First-principles data

CuV2(NH3)2O6 (P2/c) was studied in r2SCAN+U, where its theoretical smallest direct gap equals 2.43 eV.

Within r2SCAN+rVV10, RbAuP (Cmce) is found to have a Rb 4p electron count per atom (filled states) of 6.0, a barycentre of the filled part of the Rb 4p band referenced to the valence band edge Ev of -11.94 eV, an Au 5d electron count per atom (filled states) of 9.7, a barycentre of the filled part of the Au 5d band referenced to the valence band edge Ev of -4.24 eV, a P 3p electron count per atom (filled states) of 4.0 and a barycentre of the filled part of the P 3p band referenced to the valence band edge Ev of -3.07 eV.

Within r2SCAN shifted to the HSE06 gap, CuHgO4P (C2/m, monoclinic) is found to have a refractive index at 589 nm in a direction 53° from the a axis of 1.82, a refractive index at 589 nm in a direction 3° from the b axis of 2.01 and a 589 nm refractive index for polarization 28° off the c-axis of 2.08.

Within r2SCAN meta-GGA, In2La8Zn (C2/m, monoclinic) is found to have a shortest La–Zn bond length of 3.10 Å, a La–La nearest-neighbor distance of 3.22 Å and a shortest La–In bond length of 3.35 Å.

EuP2Zn2 (P-3m1, trigonal) was studied in r2SCAN meta-GGA, where its ΔEf equals -0.9 eV atom⁻¹.

Within HSE06 hybrid DFT, IBr (iodine monobromide) (Cmcm, orthorhombic) is found to have a theoretical bandgap energy of 2.3 eV.

Within r2SCAN+rVV10, Br2Cl4K2Os (C2/m, monoclinic) is found to have an effective electron mass in the b direction of 5.0 m₀, an electron effective mass in a direction tilted 9 degrees from the perpendicular to the ab plane of 6.7 m₀ and an electron effective mass me* at 9° from a of 19 m₀.

MgMnB4 (Cmmm) was studied in r2SCAN meta-GGA, where its maximum ρλ over the transport axes equals 355 ×10⁻¹⁶ Ω m².

Within r2SCAN meta-GGA, Ni8Zn (I4/mmm, tetragonal) is found to have a R at λ = 450 nm of 63 %, a R at λ = 550 nm of 67 %, a R at λ = 633 nm of 67 % and a R at λ = 650 nm of 67 %.

Ba2LaBiO6 (P21/c) was studied in r2SCAN shifted to the HSE06 gap, where its long-wavelength limit of the optical refractive index n∞ equals 2.03, its optical dielectric constant equals 4.13, its real refractive index (589 nm) equals 2.09, its optical birefringence (λ → ∞) equals 0.017, its double refraction for 589 nm light equals 0.018 and its Abbe number (νd) equals 24.

Ga3In2Zn2 (C2/m, monoclinic) was studied in r2SCAN meta-GGA, where its average Bader volume of Zn equals 16.7 Å^3, its average Bader volume of In equals 22.9 Å^3 and its average Bader volume of Ga equals 19.0 Å^3.

LaAgCdAs2 (P3m1) was studied in r2SCAN meta-GGA, where its EFG tensor eigenvalue Vzz for La equals 2.83 ×10²¹ V/m², its (Vxx − Vyy)/Vzz at the La site equals 0.00, its modulus of the lanthanum nuclear quadrupole coupling e²Qq/h equals 14.1 MHz, its highest pure quadrupole resonance frequency of lanthanum equals 3.03 MHz, its EFG tensor eigenvalue Vzz for Ag equals 3.11 ×10²¹ V/m² and its (Vxx − Vyy)/Vzz at the Ag site equals 0.00.